Calculated properties

When the reaction HfCp2Cl2 → Hf(C5H5)2Cl* + Cl* (HfCp2Cl2 = dichlorobis(cyclopentadienyl)hafnium) at a full inhibitor layer of acetic acid (bound by AcOH → C2H3O2* + ½ H2; 7.6 per nm²), less one molecule per cell, on clean (0001) facet of Ru (1.57 nm² supercell) is calculated with r²SCAN+rVV10 (remark: an unconfirmed saddle), the transition-state Hf–Cl distance (reacting atoms) is 3.30 angstrom and the transition-state Cl–Ru distance (reacting atoms) is 3.28 angstrom. We ran r²SCAN+rVV10 on the reaction HfCl4 → HfCl3* + Cl* at a full inhibitor layer of trichloro(propyl)silane (bound by Si(nPr)Cl3 → SiC3H7* + 3 Cl*; 1.3 per nm²), less one molecule per cell, on clean (110) facet of W (1.48 nm² supercell) and found that its transition-state Hf–Cl distance (reacting atoms) is 2.71 angstrom, its transition-state Hf–W distance (reacting atoms) is 2.86 angstrom and its transition-state Cl–W distance (reacting atoms) is 2.59 angstrom. When the reaction HfCl4 → HfCl3* + Cl* at a full inhibitor layer of 1,3-dimethylimidazol-2-ylidene (bound by IMe → C5H7N2* + ½ H2; 3.4 per nm²), less one molecule per cell, on clean (111) facet of Cu (1.48 nm² supercell) is calculated with r²SCAN+rVV10 (remark: the inhibitors move aside, over an unknown barrier), the transition-state Hf–Cl distance (reacting atoms) is 3.58 angstrom, the transition-state Hf–Cu distance (reacting atoms) is 2.63 angstrom and the transition-state Cl–Cu distance (reacting atoms) is 2.84 angstrom.